{"formula": "a-Ga-Zn-O (cation ratio Ga:Zn = 5:1)", "case": "O atom (of a hydroxyl; neighbours Zn at 1.95 Å (which has 5 O), Ga at 1.96 Å (5 O); H at 0.969 Å; 0.97 Å from the defect) at interstitial H (charge -1; as a hydroxyl; nearest metals Zn at 2.4 Å, Ga at 2.4 Å, Ga at 2.9 Å, Ga at 3.1 Å and Ga at 3.6 Å)", "xc": "r2SCAN ΔSCF", "remark": "a learned potential made the glass; metals trap two of the electrons, and in HSE06 such forms are almost never as stable as charge +1; includes a lasting rearrangement of the glass; without the cell's charged background, about 0.2 eV higher per unit of positive charge", "core-level O 1s binding-energy shift (relative to its element's mean in the defect-free film) [eV]": 0.36}
{"formula": "CO2 on the hydroxylated (0001) surface of hexagonal La2O3 carrying 10.0 OH groups per nm²", "case": "not dissociated, surface concentration 0.83E14 cm-2", "xc": "r2SCAN+rVV10", "remark": "one of several forms of this termination; the surface is metastable, as it has a lower form; a bond of the surface opens", "shortest bond from adsorbate O to surface La [Å]": 2.67, "shortest bond from adsorbate C to surface O [Å]": 1.37, "shortest hydrogen bond (O-H···O, from the surface's H to the acceptor) [Å]": 2.19, "largest change in C-O bond length on adsorption [Å]": 0.106}
{"formula": "bare W(110)", "case": "surface W atom (bonded to 10 W, and to 2 C of the adsorbate; level with the adsorbate-free surface's top heavy atom) beside reacted W(CO)6 (split into C5O5W (on W) and CO (on W)), coverage 0.88 per nm²", "xc": "RPBE ΔSCF on r2SCAN+rVV10 geometries", "remark": "its lab check passed, but had no case like this; other products may be lower", "core-level W 4f7/2 binding energy (from the Fermi level, calibrated to one measured line) [eV]": 31.05, "core-level W 4f7/2 binding-energy shift (relative to the substrate's own line) [eV]": -0.34}
{"formula": "cyclo[CCHCH(O)CHCHCH]* + O* → cyclo[CCCH(O)CHCHCH]* + OH* on Mo(110)", "xc": "harmonic transition-state theory on rev-vdW-DF2", "remark": "this method missed its lab check on barriers", "log10 of the forward rate constant in s⁻¹ (200 °C, per site at unit coverages)": -6.2, "log10 of the forward rate constant in s⁻¹ (300 °C, per site at unit coverages)": -2.8, "log10 of the forward rate constant in s⁻¹ (400 °C, per site at unit coverages)": -0.5, "log10 of the backward rate constant in s⁻¹ (300 °C, per site at unit coverages)": 6.1}
{"formula": "pseudomorphic Ag on bare θ-TaN(0001), ending in Ta", "case": "2 monolayers", "xc": "r2SCAN+rVV10", "remark": "the slab's magnetism may be an artefact", "work function [eV]": 4.08, "shortest distance from the first layer to substrate Ta [Å]": 2.89, "Bader charge per atom of the first layer [e]": -0.26, "magnitude of the top layer's Hirshfeld spin moment per atom [μB]": 0.00, "top layer's d-band centre relative to the Fermi level [eV]": -4.50}
{"formula": "the gas-phase reaction AuMe3(NH3) → AuMe3 + NH3", "xc": "a collision-limit estimate on ωB97M-V//PBE0-D3(BJ)", "remark": "not checked against measurements", "log10 of an upper bound on the high-pressure rate constant in s⁻¹ (200 °C)": 5.3, "log10 of an upper bound on the high-pressure rate constant in s⁻¹ (300 °C)": 7.4, "log10 of an upper bound on the high-pressure rate constant in s⁻¹ (400 °C)": 8.9}
{"formula": "non-crystalline TiO2 with 4.1 surface OH groups per square nanometer", "case": "reaction O-[C4H12NSi]* + MoO2Cl2 → O-MoOCl2(O[C4H12NSi])* at a full inhibitor layer of bis(dimethylamino)dimethylsilane (bound by SiMe2(NMe2)2 + H* → SiC4H12N* + C2H7N; 2.0 per nm²), surface cell area 1.46 nm², p = 10 Pa", "xc": "transition-state theory on HSE06-D3(BJ)//r2SCAN+rVV10", "remark": "not checked against measurements; one patch of a glass that a learned potential made; with estimated vibrations", "log10 of the rate constant of the reaction from the adsorbed state in s⁻¹ (400 °C)": 4.3}
{"formula": "the gas-phase reaction BiF2 → BiF + F", "xc": "a collision-limit estimate on r2SCAN-D4//PBE0-D3(BJ)", "remark": "not checked against measurements; spin-orbit coupling is treated only roughly", "log10 of an upper bound on the high-pressure rate constant in s⁻¹ (200 °C)": -25.2, "log10 of an upper bound on the high-pressure rate constant in s⁻¹ (300 °C)": -18.1, "log10 of an upper bound on the high-pressure rate constant in s⁻¹ (400 °C)": -13.1}